DFT results

* 3C-SiC (F-43m), B on Si's site next to a vacancy of Si, 3C polytype, charge -1, spin 1, about Cs symmetry, nucleus: C with 1 B at 1.79 Å and 3 Si at 1.88 Å, 6.25 Å from the atom with the most spin: r2SCAN on HSE06 geometries (remark: the ground state is unsure; may be spin-contaminated; in a test radical the isotropic part was over 25% off the all-electron value) ¹³C isotropic hyperfine parameter a_iso -17.2 MHz, ¹³C anisotropic hyperfine parameter b (A∥ = a + 2b) -1.40 MHz
* C (Fd-3m), Ru on C's site, charge +1, spin 1/2, about D2d symmetry, nucleus: C with 4 C at 1.53 to 1.55 Å, 3.92 Å from the atom with the most spin, mean of 4 alike: PBEsol on HSE06 geometries (remark: another electronic state than HSE06's; not a gapped ground state in this method) ¹³C isotropic hyperfine parameter a_iso 1.91 MHz, ¹³C anisotropic hyperfine parameter b (A∥ = a + 2b) 0.43 MHz, site spin magnetisation (Voronoi-cell integration) 0.006 electrons